DFT results

| formula | symmetry | system | method | atomic volume [Å3/atom] |
|---|---|---|---|---|
| Ga5P3As2 | I-4m2 | - | DFT-PBEsol | 21.1 |
| monoclinic InSSc2 | C2/m, no. 12 | - | DFT-r2SCAN | 20.9 |
| MgYAuGa | F-43m | -1% uniaxial strain along [110] | DFT-r2SCAN | 20.3 |
| orthorhombic AgAlB4 | Immm, no. 71 | - | DFT-r2SCAN | 9.5 |
| rhombohedral Cu3SiY2 | R-3m, no. 166 | - | DFT-r2SCAN | 16.7 |
| TiRh2Al3 | P4/mmm | - | HSEsol | 13.8 |
| KNaZn2Sb2 | P-3m1 | - | DFT (LDA) | 26.1 |
| orthorhombic Co2PdPt | Cmmm, no. 65 | - | DFT-r2SCAN | 13.2 |
| Mg2Cd2Se2TeS | P1 | - | HISS | 27.9 |
| rhombohedral AlCdSbSe | R3m, no. 160 | - | DFT-r2SCAN | 29.1 |
| monoclinic At6GaIn | C2, no. 5 | - | HSE06+D3(BJ) | 38.0 |
| trigonal Cd2STe3Zn2 | P3m1, no. 156 | - | DFT-PBEsol | 28.7 |
| VWCu2 | Cmmm | - | DFT (LDA) | 12.5 |
| rhombohedral C2TaV2 | R-3m, no. 166 | - | DFT-HSE06 | 10.9 |
| rhombohedral GaKSSe | R3m, no. 160 | - | rVV10 | 23.7 |
| tetragonal AuZr | P4/nmm, no. 129 | - | DFT-PBEsol | 19.3 |